Simulation summary

According to vdW-DF2, Ge2Si7C (Imm2) ([010], [100] shear strain component = +3%) has a theoretical energy gap of 0.00 eV.